rev-vdW-DF2 gives the surface reaction HF_ads + O_ads → OH_ads + F_ads on Ir(100) (remark: not checked against measurements) an energy of reaction with all species adsorbed separately of -0.49 eV. RPBE//rev-vdW-DF2 gives scission of surface-bound CHCCCHCO into surface-bound CHCCCH and CO on Rh(100) (remark: not checked against measurements) an energy of reaction with all species adsorbed separately of -1.07 eV. optB88-vdW//rev-vdW-DF2 predicts that the reaction AlH(CH3)2* + CuI* → AlH(CH3)2I* + Cu* on Al/Cu-terminated η2-CuAl(001) (axes b < c < a) (remark: this method puts whole depositions too far uphill) has an energy of reaction with all species adsorbed separately of 0.37 eV. rev-vdW-DF2 gives the reaction Al(acac)I2* → Al(acac)I* + I* on Al-terminated NiAl(100) (acac: acetylacetonate) (remark: this method puts whole depositions too far uphill) an energy of reaction with all species adsorbed separately of -0.44 eV. rev-vdW-DF2 predicts that AlH(CH3)2Cl* → AlH(CH3)2* + Cl* on Al/Cu-terminated θ-CuAl2(101) (remark: this method puts whole depositions too far uphill; a bond is so stretched that an adsorbate may be little more than its pieces) has an energy of reaction with all species adsorbed separately of 0.04 eV. rev-vdW-DF2 predicts that the reaction Al(CH3CH(CH2)CH3)2(CH3O)* → Al(CH3CH(CH2)CH3)(CH3O)* + CH3CH(CH2)CH3* on Al-terminated D023-ZrAl3(110) (remark: this method puts whole depositions too far uphill) has an energy of reaction with all species adsorbed separately of -0.21 eV. rev-vdW-DF2 predicts that the surface reaction NH3_ads → NH2_ads + H_ads on Ru(0001) with 11.8 × 10¹⁴ cm⁻² of preadsorbed F (cell cross-section 1.02 nm^2) (remark: not checked against measurements) has an energy of reaction with all species adsorbed separately of 1.66 eV. optB88-vdW//rev-vdW-DF2 gives the reaction CH2C(CH)O* → CH2C(C)O* + H* on Al/Ru-terminated RuAl(110) (remark: not checked against measurements) an energy of reaction with all species adsorbed separately of 0.05 eV. r2SCAN+rVV10 gives the reaction O-Co(C5H5)* + MeOH → O-Co(OMe)* + CpH (co-reactant's ligand exchange; following O-H* + CoCp2 → O-Co(C5H5)* + CpH; the grafted Co is bonded to one O and one OH of the surface) on α-cristobalite SiO2(101) with 4.9 single silanols per nm² (1.63 nm² cell) (remark: not checked against measurements; the reference surface isn't in its lowest form; the reference surface relaxed to a lower form) an energy change on going from the separated reactants to the separated products of 0.51 eV, an E_rxn with the gaseous product still adsorbed, relative to the separated reactants of -0.62 eV and an energy needed to release the adsorbed product into the gas phase of 1.13 eV. rev-vdW-DF2//r2SCAN+rVV10 predicts that the etch step (*Ge)(*GeH)GeI2 + I(g) → (*Ge)GeI3 + *GeH• (I• breaking the Ge-Ge chain bond; once the site has reacted with 1 HI) on mono-H-terminated Ge(110), one H per top-layer Ge (1.36 nm^2 surface supercell) (remark: not checked against measurements; other bonds change too; without the halogen atom's spin-orbit coupling) has a reaction energy relative to the separated reactants of -1.91 eV. RPBE//rev-vdW-DF2 predicts that the surface reaction Hf(NH3)Br_ads → HfBr_ads + NH3_ads at the Hf/N-terminated (100) surface of HfN (remark: this method puts whole depositions too far uphill) has an energy of reaction with all species adsorbed separately of 0.26 eV. optB88-vdW//rev-vdW-DF2 gives the surface reaction SiH4_ads → SiH3_ads + H_ads on Mo(321) with 5.4 × 10¹⁴ cm⁻² of preadsorbed Si (cell cross-section 1.11 nm^2) (remark: not checked against measurements; an adsorbed state may be short-lived; it may split as it lands) an energy of reaction with all species adsorbed separately of -0.88 eV. rev-vdW-DF2 gives H loss from cyclo[CCHCHCHCHCH]* to the surface, giving cyclo[CCCHCHCHCH]* + H*, on Si/Ti-terminated Ti5Si3(0001) (remark: not checked against measurements; the program warned about an electronic state) an energy of reaction with all species adsorbed separately of -1.45 eV. PBE0-D3(BJ) on r2SCAN+rVV10 geometries predicts that the reaction La-O + CH3OH → La-OCH3 + H-O of one molecule with one La-O bond in amorphous-phase La2Si2O7 (avg. over 3 typical bond sites) (remark: the same calculation in r2SCAN+rVV10 missed its lab check on reaction energies; a learned potential made the glass; the search is unsure in glasses with a metal) has a ΔE_rxn (vs. free molecule + empty glass, negative = favourable) of 0.95 eV. r2SCAN+rVV10//rev-vdW-DF2 predicts that the elementary step *SiF2CH3 → *SiFCH3 + *F on tetragonal-phase MoSi2(110) with mixed Mo/Si termination (remark: not checked against measurements) has an energy of reaction with all species adsorbed separately of 0.62 eV.